{"compound": "orthorhombic TaPaO5", "space_group": "Pma2", "method": "DFT-PBEsol", "density [g/cm³]": 8.23}
{"compound": "Cs5AuTe2", "space_group": "P4/nmm", "method": "DFT-PBE", "density [g/cm³]": 4.12, "energy above competing phases [meV/atom]": 6, "cohesive energy [eV/atom]": 2.29}
{"compound": "trigonal PtRb2C4", "space_group": "P-3m1", "method": "r2SCAN+rVV10", "density [g/cm³]": 3.67, "energy above competing phases [meV/atom]": 252, "cohesive energy [eV/atom]": 5.37}
{"compound": "Cu2SiTe3", "space_group": "Imm2", "method": "DFT-r2SCAN", "density [g/cm³]": 5.72, "energy above competing phases [meV/atom]": 20, "cohesive energy [eV/atom]": 3.32, "states at Fermi level [per eV per atom]": 0.12, "measured": "Cu2SiTe3 (cubic or tetragonal): density = 5.47 g/cm³ (300 K)"}